Calculations on Mg4SnSe2Te3 in R3m (+1% biaxial strain in the (0001) plane) with HISS+SOC yield a calculated smallest direct gap of 1.654 eV, an energy relative to the unstrained cell of 1.600 meV/atom and a mean in-plane stress, positive in tension of 1.010 GPa.